First-principles data

- Ca₃Ni₂Al₇ (R-3m, no. 166): r2SCAN width of hyperbolic range 0.00 eV, mean interband ε2 from 800 to 2500 nm 37
- Ni₃Zn₅ (Cmmm, no. 65): r2SCAN width of hyperbolic range 0.00 eV, mean interband ε2 from 800 to 2500 nm 29
- LaCu₄P₂ (R-3m, no. 166): r2SCAN width of hyperbolic range 0.00 eV, mean interband ε2 from 800 to 2500 nm 10
- LaRh₄Cu (P-6m2, no. 187): r2SCAN width of hyperbolic range 0.00 eV, mean interband ε2 from 800 to 2500 nm 52
- Pd3Pt4In (C2/m): r2SCAN width of hyperbolic range 0.00 eV, mean interband ε2 from 800 to 2500 nm 56
- Pt₃In₂Ga₂ (C2/m, no. 12): r2SCAN width of hyperbolic range 0.00 eV, mean interband ε2 from 800 to 2500 nm 32
- FeB-type ThSi: r2SCAN width of hyperbolic range 0.00 eV, mean interband ε2 from 800 to 2500 nm 46
- ThAu₂ (P6/mmm, no. 191): r2SCAN width of hyperbolic range 0.00 eV, mean interband ε2 from 800 to 2500 nm 38
- AgGa₆Al₁₂ (R-3, no. 148): r2SCAN width of hyperbolic range 0.00 eV, mean interband ε2 from 800 to 2500 nm 134
- Y₂Ni₂Zn (Immm, no. 71): r2SCAN width of hyperbolic range 0.00 eV, mean interband ε2 from 800 to 2500 nm 36
- Y3Mg2Pt3In (Amm2): r2SCAN width of hyperbolic range 0.00 eV, mean interband ε2 from 800 to 2500 nm 38
- SrMgAgAl₂ (Imm2, no. 44): r2SCAN width of hyperbolic range 0.00 eV, mean interband ε2 from 800 to 2500 nm 23
- Y2IrCu2 (C2/m): r2SCAN width of hyperbolic range 0.00 eV, mean interband ε2 from 800 to 2500 nm 36
- MgAgAl (Amm2): r2SCAN width of hyperbolic range 0.00 eV, mean interband ε2 from 800 to 2500 nm 77
- Pt₅Sn (C2/m, no. 12): r2SCAN width of hyperbolic range 0.00 eV, mean interband ε2 from 800 to 2500 nm 55
- YPd₂In (P6₃/mmc, no. 194): r2SCAN width of hyperbolic range 0.00 eV, mean interband ε2 from 800 to 2500 nm 25
- Ti₂Ni₂Sn (P4₂/mnm, no. 136): r2SCAN width of hyperbolic range 0.00 eV, mean interband ε2 from 800 to 2500 nm 45
- Ca₃LaZn₄ (P4/mmm, no. 123): r2SCAN width of hyperbolic range 0.00 eV, mean interband ε2 from 800 to 2500 nm 36
- Zr5Mn4Ni (P4/mmm): r2SCAN width of hyperbolic range 0.00 eV, mean interband ε2 from 800 to 2500 nm 43
- Sr₂Zn₃Ga₅ (P-4m2, no. 115): r2SCAN width of hyperbolic range 0.00 eV, mean interband ε2 from 800 to 2500 nm 28
- CaRh2Si (P63/mmc): r2SCAN width of hyperbolic range 0.00 eV, mean interband ε2 from 800 to 2500 nm 37
- Mg5HfPt6 (Cmmm): r2SCAN width of hyperbolic range 0.00 eV, mean interband ε2 from 800 to 2500 nm 40
- ZrRhGa (P6₃/mmc, no. 194): r2SCAN width of hyperbolic range 0.00 eV, mean interband ε2 from 800 to 2500 nm 40
- CaLaIn₂ (P4/mmm, no. 123): r2SCAN width of hyperbolic range 0.00 eV, mean interband ε2 from 800 to 2500 nm 27
- Mg6Ga5Ge (Cmmm): r2SCAN width of hyperbolic range 0.00 eV, mean interband ε2 from 800 to 2500 nm 30
- Ba3Pt7B2 (R-3m): r2SCAN width of hyperbolic range 0.00 eV, mean interband ε2 from 800 to 2500 nm 36
- Y₂Pd₃GaAl₄ (P-4m2, no. 115): r2SCAN width of hyperbolic range 0.00 eV, mean interband ε2 from 800 to 2500 nm 37
- SrIn₆Sn₂ (P4/mmm, no. 123): r2SCAN width of hyperbolic range 0.00 eV, mean interband ε2 from 800 to 2500 nm 78
- MgZnSn2 (P4/mmm): r2SCAN width of hyperbolic range 0.00 eV, mean interband ε2 from 800 to 2500 nm 42
- In2GaBi2 (Ibam): r2SCAN+rVV10 width of hyperbolic range 0.00 eV, mean interband ε2 from 800 to 2500 nm 91
- Ba₃Mg₇Zn₄ (C2/m, no. 12): r2SCAN width of hyperbolic range 0.00 eV, mean interband ε2 from 800 to 2500 nm 50
- LaAg5 (P6/mmm): r2SCAN width of hyperbolic range 0.00 eV, mean interband ε2 from 800 to 2500 nm 37